Simulation summary

PtAu4Cu3 (Pmmm, orthorhombic) | r²SCAN+SOC (remark: doubtful: it includes the strain energy of another functional's geometry) | formation energy -0.05 eV atom⁻¹
Hf2NbSi2Ge (Cmmm, orthorhombic) | LDA (remark: doubtful: it includes the strain energy of another functional's geometry) | formation energy -0.47 eV atom⁻¹
Lu5Sb3S (P6_3/mcm, hexagonal) | r²SCAN | formation energy -1.28 eV atom⁻¹
InGa6N7 (R3, rhombohedral) | PBEsol | formation energy -0.48 eV atom⁻¹
Ba2Au3In4Ga (P-4m2) | optB86b-vdW (remark: doubtful: it includes the strain energy of another functional's geometry) | formation energy -0.54 eV atom⁻¹
Zr2TiHfS8 (P-3m1, trigonal) | rev-vdW-DF2 | formation energy -1.64 eV atom⁻¹
HfMoSe3Te (P3m1, trigonal) | r²SCAN+rVV10 | formation energy -0.88 eV atom⁻¹
HfAg3 (P4/nmm, tetragonal) | r²SCAN | formation energy -0.02 eV atom⁻¹
MgHg3Se3Te (Pmm2, orthorhombic) | r²SCAN | formation energy -0.35 eV atom⁻¹
LaPtAuCd2 (P4/nmm) | LDA (remark: doubtful: it includes the strain energy of another functional's geometry) | formation energy -0.54 eV atom⁻¹
Mg5S3Te2 (Immm, orthorhombic) | r²SCAN | formation energy -1.34 eV atom⁻¹
Ba5Ga6 (P-6m2, hexagonal) | HSE06 | formation energy -0.43 eV atom⁻¹
MnNi5Cu2 (I4/mmm, tetragonal) | BEEF-vdW (remark: doubtful: it includes the strain energy of another functional's geometry) | formation energy -0.01 eV atom⁻¹
AgIrS2 (P-3m1) | MACE-MPA-0+D3(BJ) (machine-learned potential) | formation energy -0.22 eV atom⁻¹
Rb2CuBr7 (I4/mmm, tetragonal) | HSE06 | formation energy -0.91 eV atom⁻¹
NaLiLuSbS4 (P2/m, monoclinic) | PBEsol | formation energy -1.28 eV atom⁻¹
Cd4S2SeTe (I-42m, tetragonal) | r²SCAN | formation energy -0.71 eV atom⁻¹
Hf2PdS6 (P-1) | rev-vdW-DF2 | formation energy -1.16 eV atom⁻¹
BaTiBi2 (Cmcm, orthorhombic) | AM05 | formation energy -0.45 eV atom⁻¹
PtNiCu2Al6 (P3m1, trigonal) | PET-OMat-S (machine-learned potential) | formation energy -0.52 eV atom⁻¹
Mn3Co4Ga (P4/mmm) | WC (remark: doubtful: it includes the strain energy of another functional's geometry) | formation energy -0.11 eV atom⁻¹
Pt4NiCu5 (C2/m, monoclinic) | r²SCAN | formation energy -0.14 eV atom⁻¹
Sn3S2Se4 (P3m1, trigonal) | rev-vdW-DF2 | formation energy -0.39 eV atom⁻¹
NbS2 (P-6m2) | SCAN+rVV10 (remark: doubtful: it includes the strain energy of another functional's geometry) | formation energy -1.24 eV atom⁻¹ [lab value: NbS2 (phase not stated): formation enthalpy -356 kJ/mol (298.15 K)]
NiOF3 (C2/m, monoclinic) | rVV10 | formation energy -1.27 eV atom⁻¹
Co2NiAl (P4/mmm, tetragonal) | RPA@PBEsol (remark: doubtful: it includes the strain energy of another functional's geometry) | formation energy -0.23 eV atom⁻¹
LiFeHfSnO6 (R3) | r²SCAN (remark: not the ground state) | formation energy -2.34 eV atom⁻¹
C15 TaV2 (Fd-3m) | PBEsol | formation energy -0.11 eV atom⁻¹
BaPtSi (P213) | SevenNet-0 (machine-learned potential) | formation energy -0.99 eV atom⁻¹
Ba2SrCu3As3 (R32, rhombohedral), R32-type order, 58% pairs of dissimilar atoms | PBEsol | formation energy -0.77 eV atom⁻¹
Hf3Nb3Ru4Ir2 (P4/mmm, tetragonal) | HSE06 | formation energy -0.62 eV atom⁻¹
WSnS4 (Pmmn, orthorhombic) | MACE-MPA-0 (machine-learned potential) (remark: doubtful: it includes the strain energy of another functional's geometry) | formation energy -0.32 eV atom⁻¹